r2SCAN meta-GGA predicts that SrMg2O3 (space group No. 164) has a crystallographic density D_x of 4.38 g/cm³, an energy relative to competing phases of 205 meV/atom and an E_coh of 5.06 eV per atom.

r²SCAN+rVV10 predicts that Cmcm DyCl3(001) on a Pnnm RuAs2(010) substrate has an interfacial work of separation of 0.271 J/m2, a minimum interfacial distance of 2.69 Å and a potential step due to the interface dipole of 0.279 eV.

r²SCAN+rVV10 predicts that Fm-3m NaCl(100) on a Fm-3m SrF2(110) substrate has an interfacial work of separation of 0.626 J/m2, a minimum interfacial distance of 2.38 Å and a potential step due to the interface dipole of 1.62 eV.

r²SCAN+rVV10 gives P6/mmm NbB2(0001) on F-43m InP(111)B (remark: this method failed a lab check: work of separation) an interfacial work of separation of 3.69 J/m2.

r²SCAN+rVV10 predicts that Fm-3m YH2(111) on Aem2 Ta3S2(010) has an interfacial work of separation of 0.968 J/m2, a minimum interfacial distance of 2.56 Å and a ΔΦ (film relative to the substrate) of -1.99 eV.

r²SCAN+rVV10 gives C2/c Pd5B2(100) on R-3m GeSb2Te4(0001) a minimum interfacial distance of 2.56 Å and a potential step due to the interface dipole of 0.0166 eV.

r2SCAN meta-GGA gives the 4H-SiC–a-Al0.9La0.1O1.5 interface (remark: a learned potential made the glass) a gate insulator density ρ_ins of 3.30 g/cm³ and an insulator ε_∞ of 2.77.

r²SCAN+rVV10 gives Pnma Sb2S3(101) on a P4/nmm Bi2OS2(001) substrate an interfacial work of separation of 0.291 J/m2, a minimum interfacial distance of 3.22 Å and a potential step due to the interface dipole of 0.00148 eV.

r²SCAN+rVV10 predicts that Fm-3m Au(110) on a Cmcm BaCu4S3(011) substrate, lattice match 2 (remark: this method failed a lab check: work of separation) has an interfacial work of separation of 1.38 J/m2.

r2SCAN meta-GGA gives wurtzite-derived Mg2PN3 an enthalpy of formation of -1.12 eV per atom.

HSE06 with r²SCAN's spin-orbit shift predicts that 1L-WSTe/1L-SnSb2Te4 has a calculated E_g(bottom layer) of 0.585 eV and a calculated E_g(top layer) of 1.65 eV.

r²SCAN+rVV10 with HSE06 band edges predicts that the P42/mnm GeO2(101)/Immm CsS(010) heterointerface, lattice match 2 has a valence band step from the substrate to the film of -1.94 eV and a conduction band step from the substrate to the film of -0.897 eV.

r²SCAN+rVV10 predicts that Fm-3m La(100) on an Im-3m W(110) substrate has an interfacial work of separation of 2.82 J/m2, a minimum interfacial distance of 2.75 Å and a ΔΦ (film relative to the substrate) of -2.21 eV.

r²SCAN+rVV10 with HSE06 band edges predicts that 1L-PtSeS/1L-PdSe2 has a conduction band step from the bottom layer to the top layer of -0.726 eV.

r²SCAN+rVV10 predicts that Pm-3m PrHg(100) on a Pm-3m SrZrO3(100) substrate has a minimum interfacial distance of 2.45 Å and a potential step due to the interface dipole of 1.57 eV.

r²SCAN+rVV10 gives P6/mmm SrPd5(11-21) on a Pnma Mg2SiO4(010) substrate (remark: this method failed a lab check: work of separation) an interfacial work of separation of 1.48 J/m2.

r²SCAN+rVV10 with HSE06 band edges predicts that 1L-LaOBr/1L-PtSe2 (remark: this method failed a lab check: barrier for holes) has a valence band step from the top layer to the bottom layer of 2.08 eV.

r²SCAN+rVV10 with HSE06 band edges predicts that the C2/c V2Se9(110)/F-43m ZnSe(110) heterointerface has a valence band step from the substrate to the film of 0.0665 eV and a conduction band step from the substrate to the film of -0.741 eV.

r²SCAN+rVV10 with HSE06 band edges gives the Cmc21 Mg2PN3(100)/C2/m Ga2O3(100) heterointerface a valence band step from the substrate to the film of 2.79 eV and a conduction band step from the substrate to the film of 3.77 eV.

r²SCAN+rVV10 predicts that W(110) on ThO2(111) (fluorite structure) has an interfacial separation of 1.43 Å.

r2SCAN meta-GGA gives Hf5O2 (space group C2/c) a first-step nickel uptake by weight of starting material of 25.4 %.

r²SCAN+rVV10 gives P21/c MoO2(10-1) on a C2/m Ca3V2O8(100) substrate (remark: this method failed a lab check: work of separation) an interfacial work of separation of 1.12 J/m2.

r²SCAN+rVV10 with HSE06 band edges gives a P41212 Ti5Si4(100) contact to F-43m AlSb(110) (remark: this method failed a lab check: a barrier's change between two metals on one substrate) an n-type Schottky barrier height of 1.19 eV and a p-type Schottky barrier height of 0.360 eV.

r²SCAN+rVV10 with HSE06 band edges gives P4132 Nb3Al2C(100) on Fm-3m CaTe(100) (remark: this method failed a lab check: a barrier's change between two metals on one substrate) an n-type Schottky barrier height of 0.365 eV and a p-type Schottky barrier height of 1.66 eV.